First-principles data

Formula & Symmetry & Theory & Formation energy from the elements [eV/atom] \\
\hline
In8Al2AsPSb8 & C222 & hybrid DFT (HSE06) & -0.2 \\
ordered Al₀.₁₂₅In₀.₂₅Ga₀.₆₂₅As₀.₈₇₅Sb₀.₁₂₅ & Pm, #6 & MACE-MPA-0+D3(BJ) (machine-learned potential) & -0.2 \\